We ran PBE on Sc₂Ta₂GaAs (F222) (+0.8% (010) biaxial strain) and found that its cell volume per atom is 18.5 Å³ per atom.
When HfTi₃VN₅ (Cm) (+1% (100) biaxial strain) is calculated with PBE, the cell volume per atom is 10.1 Å³ per atom.